Computed values

When Zr3O(0001) surface in P6322 (top layer 3 Zr, then O and, on the other side, top layer O, then 3 Zr) is calculated with r²SCAN, the surface energy averaged over both terminations is 1.86 J/m2 and the average tensile surface stress (τ11 + τ22)/2 is 0.8 N/m. We ran r²SCAN on MoHfP(0001) surface in P-62m (top layer Hf3P, then Mo3P2 and, on the other side, top layer Mo3P2, then Hf3P) and found that its surface energy averaged over both terminations is 2.81 J/m2 and its average tensile surface stress (τ11 + τ22)/2 is 3.0 N/m. When Al4Ba3O9(010) surface in P-1 (top layer O, then 2 Al and, on the other side, top layer Ba, then O) is calculated with r²SCAN, the surface energy averaged over both terminations is 1.01 J/m2, the occupied surface-state energy relative to the VBM is 0.36 eV and the average tensile surface stress (τ11 + τ22)/2 is -0.1 N/m. We ran r²SCAN on HoB12(110) surface in Fm-3m (top layer HoB2, then 5 B and, on the other side, top layer 5 B, then 5 B) and found that its surface energy averaged over both terminations is 3.00 J/m2 and its average tensile surface stress (τ11 + τ22)/2 is 1.7 N/m. When Ta3NiS6(0001) surface in P6322 (top layer Ni, then 3 S and, on the other side, top layer 3 S, then 3 Ta) is calculated with r²SCAN, the surface energy averaged over both terminations is 0.56 J/m2 and the average tensile surface stress (τ11 + τ22)/2 is -0.3 N/m. When ZnAg2Mg(111) surface in Fm-3m (top layer Ag, then Zn and, on the other side, top layer Mg, then Ag) is calculated with r²SCAN, the surface energy averaged over both terminations is 1.11 J/m2 and the average tensile surface stress (τ11 + τ22)/2 is 1.3 N/m. We ran r²SCAN on Hf2Sc3Si4(001) surface in P41212 (top layer a half layer of Sc, then Sc and Si) and found that its surface energy averaged over both terminations is 1.67 J/m2 and its average tensile surface stress (τ11 + τ22)/2 is 1.5 N/m. We ran r²SCAN on the (100) surface of InAlP2 in P-4m2 (ending in InP over AlP and, on the other side, ending in AlP over InP) and found that its surface energy averaged over both terminations is 0.86 J/m2, its E_CBM − ESS (lowest unoccupied surface state) is 0.63 eV and its average tensile surface stress (τ11 + τ22)/2 is 0.5 N/m. When hexagonal Ga2S3(10-11) surface (top layer a half layer of S, then 2 Ga and, on the other side, top layer a half layer of S, then 2 S) is calculated with r²SCAN, the surface energy averaged over both terminations is 0.58 J/m2 and the average tensile surface stress (τ11 + τ22)/2 is 0.1 N/m. We ran r²SCAN on PtFe2Ba3O9(100) surface in C2/m (top layer a half layer of Fe, then Fe and Ba2O6 and, on the other side, top layer 0.5 Fe (out of 2 Fe), then Ba2O6) and found that its surface energy averaged over both terminations is 1.07 J/m2 and its average tensile surface stress (τ11 + τ22)/2 is -1.4 N/m. We ran r²SCAN on Gd2Co7-type Ni7La2(10-11) surface (top layer La, then Ni, La and Ni and, on the other side, top layer Ni, then La) and found that its surface energy averaged over both terminations is 1.58 J/m2 and its average tensile surface stress (τ11 + τ22)/2 is 2.7 N/m. When Cr2CuO4(001) surface in I41/amd (top layer Cu, then Cr2O4 and, on the other side, top layer Cr2O4, then Cu) is calculated with r²SCAN, the surface energy averaged over both terminations is 1.26 J/m2 and the average tensile surface stress (τ11 + τ22)/2 is 1.6 N/m. We ran r2SCAN+rVV10 on Bi2PtPdSr(001) surface in P21/m (top layer a half layer of Sr, then Pd and, on the other side, top layer a half layer of Sr, then Bi) and found that its surface energy averaged over both terminations is 0.99 J/m2 and its average tensile surface stress (τ11 + τ22)/2 is 0.0 N/m. When Ga2Ca(0001) surface in P63/mmc (top layer Ga, then Ga and, on the other side, top layer Ca, then Ga) is calculated with r²SCAN, the surface energy averaged over both terminations is 0.93 J/m2 and the average tensile surface stress (τ11 + τ22)/2 is 0.8 N/m. We ran r²SCAN on the (10-11) surface of Li4Ba in P63/mmc (ending in Li over Li and Li and, on the other side, ending in 2 Li over Ba) and found that its surface energy averaged over both terminations is 0.44 J/m2 and its average tensile surface stress (τ11 + τ22)/2 is 0.2 N/m. When AuNi2Y2(010) surface in Cmmm (top layer Au, then Y and, on the other side, top layer Y, then Ni) is calculated with r²SCAN, the surface energy averaged over both terminations is 1.22 J/m2 and the average tensile surface stress (τ11 + τ22)/2 is 0.2 N/m. When Al8Cr4Ce(101) surface in I4/mmm (top layer a half layer of Al, then Al and Cr2Al2 and, on the other side, top layer a half layer of Al, then CeCr2Al2) is calculated with r²SCAN, the surface energy averaged over both terminations is 1.56 J/m2 and the average tensile surface stress (τ11 + τ22)/2 is 0.3 N/m. We ran r2SCAN+rVV10 on SnRb2Te5(110) surface in I4/mcm (top layer a half layer of Rb, then Te) and found that its surface energy averaged over both terminations is 0.30 J/m2 and its average tensile surface stress (τ11 + τ22)/2 is 0.1 N/m. We ran r²SCAN on NbDyBa2O6(100) surface in Fm-3m (top layer O, then 2 Ba and, on the other side, top layer DyNbO4, then O) and found that its surface energy averaged over both terminations is 1.09 J/m2, its occupied surface-state energy relative to the VBM is 0.67 eV, its E_CBM − ESS (lowest unoccupied surface state) is 0.18 eV and its average tensile surface stress (τ11 + τ22)/2 is 1.5 N/m. When ZnMgSrGe2(103) surface in I-4m2 (top layer Mg, then Ge and, on the other side, top layer Zn, then Ge) is calculated with r²SCAN, the surface energy averaged over both terminations is 0.56 J/m2 and the average tensile surface stress (τ11 + τ22)/2 is 1.4 N/m. We ran r²SCAN on Al4CdP4Se(0001) surface in R3m (top layer a half layer of Cd, then P and, on the other side, top layer a half layer of Cd, then Se) and found that its surface energy averaged over both terminations is 1.02 J/m2 and its average tensile surface stress (τ11 + τ22)/2 is 0.9 N/m. We ran r²SCAN on RuSi4P4(101) surface in P1 (top layer P, then P and Si and, on the other side, top layer Si, then P) and found that its surface energy averaged over both terminations is 1.55 J/m2 and its average tensile surface stress (τ11 + τ22)/2 is 2.1 N/m. We ran r²SCAN on Ga4Zn3PdSr2(100) surface in P-4m2 (top layer SrPdZnGa2, then SrZn2Ga2 and, on the other side, top layer SrZn2Ga2, then SrPdZnGa2) and found that its surface energy averaged over both terminations is 0.93 J/m2 and its average tensile surface stress (τ11 + τ22)/2 is 1.2 N/m. We ran r²SCAN on NiHoB4(110) surface in I4/mmm (top layer B, then Ho and, on the other side, top layer B, then Ni) and found that its surface energy averaged over both terminations is 2.58 J/m2 and its average tensile surface stress (τ11 + τ22)/2 is 1.7 N/m. We ran r²SCAN on Pt3Zr5(10-10) surface in P63/mcm (top layer ZrPt, then Zr and, on the other side, top layer Zr, then Zr and Pt) and found that its surface energy averaged over both terminations is 1.83 J/m2 and its average tensile surface stress (τ11 + τ22)/2 is 1.2 N/m. When the (001) surface of Zr3GaN in Cmcm (ending in Zr over N and, on the other side, ending in ZrGa over Zr) is calculated with r²SCAN, the surface energy averaged over both terminations is 2.07 J/m2 and the average tensile surface stress (τ11 + τ22)/2 is 3.0 N/m. We ran r²SCAN on Al4CuIrBa2(001) surface in Amm2 (top layer a half layer of Ba, then Ba, 2 Al and Ir and, on the other side, top layer a half layer of Ba, then 2 Al and Cu) and found that its surface energy averaged over both terminations is 0.72 J/m2 and its average tensile surface stress (τ11 + τ22)/2 is 0.4 N/m. When the (101) surface of SrZn11 in I41/amd (ending in Sr over 2 Zn and, on the other side, ending in 2 Zn over 2 Zn and 3 Zn) is calculated with r²SCAN, the surface energy averaged over both terminations is 1.15 J/m2 and the average tensile surface stress (τ11 + τ22)/2 is 0.8 N/m. We ran r²SCAN on Nb16Ba3O23(100) surface in Cmmm (top layer Nb7O8, then Nb7O8 and, on the other side, top layer Ba3Nb2O7, then Nb7O8) and found that its surface energy averaged over both terminations is 1.26 J/m2 and its average tensile surface stress (τ11 + τ22)/2 is 2.6 N/m. We ran r2SCAN+rVV10 on Bi2Pb2Te5(10-11) surface in P-3m1 (top layer Te, then Te, Pb, Bi, Pb, Te and Te and, on the other side, top layer Te, then Bi and Te) and found that its surface energy averaged over both terminations is 0.51 J/m2 and its average tensile surface stress (τ11 + τ22)/2 is 0.5 N/m. We ran r²SCAN on the (110) surface of W2MnB2 in P4/mbm (ending in half a plane of B over W and, on the other side, ending in half a plane of B over W2B2) and found that its surface energy averaged over both terminations is 3.56 J/m2 and its average tensile surface stress (τ11 + τ22)/2 is 3.3 N/m. We ran r²SCAN on GaSr6N5(0001) surface in P63/mcm (top layer a half layer of Sr, then 2 N and, on the other side, top layer a half layer of Sr, then GaN3) (remark: The ionisation energy lies outside the usual range, so it may be wrong) and found that its surface energy averaged over both terminations is 1.06 J/m2 and its average tensile surface stress (τ11 + τ22)/2 is 1.0 N/m.